Calculated properties

r2SCAN gives Cr3Pt (space group Pm-3n) an unscreened plasma energy of the conduction electrons of 2.16 eV, a lowest plasmon energy of 10.29 eV, an opaque-surface solar absorptance α_sol of 43 %, a visible light transmittance of a 10 nm film of 20 % and a mean imaginary dielectric constant ε₂ due to interband transitions at wavelengths of 800 to 2500 nm of 46.